Computed values

Task: estimate the r2SCAN result for a (131)-oriented surface of Ge2NiY in Cmcm, orthorhombic.
Answer: adsorption energy of whole CH4 in r2SCAN -0.21 eV

Q: What does PBEsol give for ZrFeP in Pnma?
A: The density is 7.27 g/cm³, the energy above competing phases is -138 meV/atom and the states at Fermi level is 0.77 per eV per atom.

Q: What does r2SCAN give for HfTe4 in P21/m?
A: The bulk modulus is 15 GPa.

Task: estimate the r2SCAN+U with 3 eV on V result for a (001)-oriented surface of Ba2O9V3 in P2_1, monoclinic (on: anion, u: V 3).
Answer: adsorption energy of H on an anion -1.22 eV